Calculated properties

Formula & Case & Functional & Remark & Result \\
\hline
hydrogenated amorphous silicon (a-Si:H) containing 10% hydrogen (H12Si108 supercell) & reaction Si-H + HCl → Si-Cl + H2 of one molecule with one Si-H bond, typical bond of 1.49 Å, target Si with 2 H and 2 Si neighbours, departing H with 1 Si neighbours & r2SCAN on r2SCAN+rVV10 geometries & barely checked against measurements; a learned potential made the glass; some cells of the glass have a lower form; probably about 0.2 eV too low, to judge by coupled cluster on molecules & relative TS energy ΔETS (w.r.t. the gas-phase reactant and guest-free glass) 1.88 eV \\
Ge(111) with one H on each top Ge atom & etch step (*Ge)SiI3 + I(g) → *Ge• + SiI4(g) (I• breaking the last Si-Ge back bond, from the Si side), A = 1.25 nm² per surface cell & HSE06-D3(BJ)//r2SCAN+rVV10 & this method missed its lab check on barriers; a barrierless path may exist; its electronic state is in doubt; semilocal DFT tends to lower or remove radicals' barriers; without the halogen atom's spin-orbit coupling & saddle-point energy relative to the separated reactants 0.28 eV \\
amorphous SnO2 network & reaction Sn-O + H2O → Sn-OH + H-O of one molecule with one Sn-O bond, representative scissile bond of 2.05 Å, attacked Sn center 6-fold coordinated by O, departing O 3-fold by Sn, angled 102° and 130° from that bond & r2SCAN+rVV10 & barely checked against measurements; a learned potential made the glass; other bonds change too; probably about 0.2 eV too low, to judge by coupled cluster on molecules; the search is unsure in glasses with a metal; the attacked bond doesn't fully break; includes a lasting rearrangement of the glass & relative TS energy ΔETS (w.r.t. the gas-phase reactant and guest-free glass) 1.40 eV \\